Calculated properties

Task: estimate the optB88-vdW result for WC-type NbN in P-6m2.
Answer: near-Fermi-level density of states (DOS, window half-width ≈ 0.2 eV) 0.128 states/eV per atom

Q: What does PBEsol+SOC give for La4Co2Zn2BC in I4/mmm?
A: The near-Fermi-level density of states (DOS, window half-width ≈ 0.2 eV) is 0.655 states/eV per atom.

Task: estimate the DFT (LDA) result for AgGe in Cmcm.
Answer: near-Fermi-level density of states (DOS, window half-width ≈ 0.2 eV) 0.354 states/eV per atom

Task: estimate the DFT-r2SCAN result for YZr2Ni2 in I4/mmm (on the lattice of YTa2Ni2).
Answer: near-Fermi-level density of states (DOS, window half-width ≈ 0.2 eV) 1.141 states/eV per atom

Task: estimate the DFT-r2SCAN result for RuCu2 in I4/mmm.
Answer: near-Fermi-level density of states (DOS, window half-width ≈ 0.2 eV) 0.763 states/eV per atom, mean Fermi velocity ⟨vF⟩ 4.395 10⁵ m/s, direction-averaged Drude plasma frequency 6.551 eV, intraband plasma energy for polarisation parallel to the basal plane 7.499 eV, intraband plasma frequency ωp (E ∥ c) 4.038 eV and direction-averaged ρλ 6.446 10⁻¹⁶ Ω m²

Q: What does optB88-vdW give for L10 MnPd in P4/mmm (remark: not the ground state)?
A: The near-Fermi-level density of states (DOS, window half-width ≈ 0.2 eV) is 0.566 states/eV per atom, the spin polarisation in the vicinity of the Fermi level is -55.58 % and the maximum local spin moment is 3.883 μ_B.
When MnPd (CuAuI type, P4/mmm) is measured, the ordered moment is 4.4 μB (for Mn, 298 K, neutron diffraction).

Task: estimate the HSEsol result for YNi2Al in P6_3/mmc.
Answer: near-Fermi-level density of states (DOS, window half-width ≈ 0.2 eV) 0.468 states/eV per atom

Task: estimate the DFT-HSE06 result for TiPt8 in I4/mmm.
Answer: near-Fermi-level density of states (DOS, window half-width ≈ 0.2 eV) 0.730 states/eV per atom

Task: estimate the BLYP result for RhCu in P4mm.
Answer: near-Fermi-level density of states (DOS, window half-width ≈ 0.2 eV) 1.329 states/eV per atom

Q: What does DFT-HSE06 give for NbPt2 in Immm?
A: The near-Fermi-level density of states (DOS, window half-width ≈ 0.2 eV) is 0.411 states/eV per atom and the mean Fermi velocity ⟨vF⟩ is 7.992 10⁵ m/s.

Q: What does DFT-PBEsol give for AlZn3 in R-3m?
A: The near-Fermi-level density of states (DOS, window half-width ≈ 0.2 eV) is 0.287 states/eV per atom and the mean Fermi velocity ⟨vF⟩ is 13.72 10⁵ m/s.

Q: What does DFT-r2SCAN give for MoVS2Se2 in P3m1 (under 1 GPa pressure)?
A: The near-Fermi-level density of states (DOS, window half-width ≈ 0.2 eV) is 0.143 states/eV per atom, the spin polarisation in the vicinity of the Fermi level is -64.72 % and the maximum local spin moment is 1.024 μ_B.

Q: What does MS2 give for PtIrNi2Al4 in Pmm2 (remark: doubtful: the k-mesh, or the interpolation on it, may be too coarse)?
A: The near-Fermi-level density of states (DOS, window half-width ≈ 0.2 eV) is 0.327 states/eV per atom.

Task: estimate the DFT-PBEsol result for TaNbWMo in I4/mmm.
Answer: near-Fermi-level density of states (DOS, window half-width ≈ 0.2 eV) 0.609 states/eV per atom

Task: estimate the DFT (LDA) result for Cu2CdSnSeTe3 in Cm.
Answer: near-Fermi-level density of states (DOS, window half-width ≈ 0.2 eV) 0.057 states/eV per atom

Q: What does LAK give for WGeSi in F222?
A: The near-Fermi-level density of states (DOS, window half-width ≈ 0.2 eV) is 0.336 states/eV per atom.

Task: estimate the OFR2 result for Ti2AgH2 in I4/mmm (in the Ti2FeH2 lattice).
Answer: near-Fermi-level density of states (DOS, window half-width ≈ 0.2 eV) 0.955 states/eV per atom

Q: What does HSEsol give for ScZrZn4Ga2 in P-6m2?
A: The near-Fermi-level density of states (DOS, window half-width ≈ 0.2 eV) is 0.372 states/eV per atom.

Task: estimate the GAM result for SrCoRuGe2 in I-4m2.
Answer: near-Fermi-level density of states (DOS, window half-width ≈ 0.2 eV) 0.516 states/eV per atom

Q: What does SCAN give for Mg7In in P-6m2?
A: The near-Fermi-level density of states (DOS, window half-width ≈ 0.2 eV) is 0.397 states/eV per atom.

Task: estimate the TASK result for V4FeW3 in Im-3m (shear strain of +1.8% between the [110] and [001] directions).
Answer: near-Fermi-level density of states (DOS, window half-width ≈ 0.2 eV) 0.442 states/eV per atom

Task: estimate the DFT-r2SCAN result for Hf5Ta in P-62m.
Answer: near-Fermi-level density of states (DOS, window half-width ≈ 0.2 eV) 1.079 states/eV per atom

Q: What does DFT-HSE06 give for Ga2TeSe in R-3m (shear strain of +4.5% between the [11-20] and [1-100] directions)?
A: The near-Fermi-level density of states (DOS, window half-width ≈ 0.2 eV) is 0.377 states/eV per atom, the mean Fermi velocity ⟨vF⟩ is 9.881 10⁵ m/s, the strain-induced change in total energy is 3.274 meV per atom and the shear stress is 0.949 GPa.

Q: What does r²SCAN+SOC give for V5Pd in Cmmm (under 3 GPa pressure)?
A: The near-Fermi-level density of states (DOS, window half-width ≈ 0.2 eV) is 0.841 states/eV per atom.